{"formula": "ditantalum carbide (Ta2C)", "case": "slab model of the (10-10) surface, about 8 Å thick", "xc": "r²SCAN", "density of states N(E) averaged over approximately E_F ± 0.2 eV [states/eV per atom]": 0.720}
{"formula": "B2 TiZn", "sg": "Pm-3m", "case": "(110) surface, 8.8 Å film", "xc": "PBEsol", "E_surf [J/m2]": 2.11}
{"formula": "FeBiSbTe4", "sg": "R3m", "case": "sheet, 2 layers", "xc": "rev-vdW-DF2", "density of states N(E) averaged over approximately E_F ± 0.2 eV [states/eV per atom]": 0.754, "spin polarization ratio near the Fermi energy [%]": -53.95, "largest on-site spin moment [μB]": 3.067}
{"formula": "MnP-type nickel monosilicide", "case": "Fe_Ni, 25% Fe", "xc": "PBE", "unit-cell edge length a [Å]": 5.313, "lattice parameter b [Å]": 3.098, "c [Å]": 5.872, "average distance from the impurity site to the 10 nearest atoms [Å]": 2.490, "change in average atomic volume [%]": -1.134}
{"formula": "NiSn(010) surface", "sg": "#62", "case": "9.5 Å film", "xc": "PBEsol", "density of states N(E) averaged over approximately E_F ± 0.2 eV [states/eV per atom]": 0.526}
{"formula": "Sc3GaO6", "sg": "#146", "xc": "MACE-MPA-0+D3(BJ) (machine-learned potential)", "heat of formation [eV per atom]": -3.24}
{"formula": "quartz (silicon dioxide)", "sg": "#154", "case": "(0001) face, 10.9 Å film", "xc": "r²SCAN", "electron affinity [eV]": 4.24, "measured": "SiO2 (phase not stated): electron affinity = 0.9 eV"}
{"formula": "BaNa2S2", "sg": "P-3m1", "case": "(11-20) surface, 11.4 Å film", "xc": "PBEsol", "IP [eV]": 4.37}